First-principles data

reaction Ru(cymene)(chd)* → Ru(cyclo[CH2CHCHCHCHCH])(cymene)* + H* on Ru(0001) precovered with 0.6 cymene per nm², 1.59 nm² cell, chd: 1,3-cyclohexadiene, cymene: p-cymene | harmonic transition-state theory on r²SCAN+rVV10//rev-vdW-DF2 (remark: the same calculation in rev-vdW-DF2 missed its lab check on clean surfaces' barriers; may be too fast, as any rise to the separated fragments isn't counted) | log10 of the rate constant of the forward reaction in s⁻¹ at 200 °C 3.2 | log10 of the rate constant of the forward reaction in s⁻¹ at 300 °C 5.0 | log10 of the rate constant of the forward reaction in s⁻¹ at 400 °C 6.2
splitting of surface-bound NH into adsorbed hydrogen and nitrogen atoms on Mo(111) | harmonic transition-state theory on rev-vdW-DF2 (remark: this method missed its lab check on barriers) | log10 of the rate constant of the forward reaction in s⁻¹ at 200 °C 6.6 | log10 of the rate constant of the forward reaction in s⁻¹ at 300 °C 7.8 | log10 of the rate constant of the forward reaction in s⁻¹ at 400 °C 8.6 | log10 k_b (s⁻¹ per site, unit coverages) at 300 °C 3.5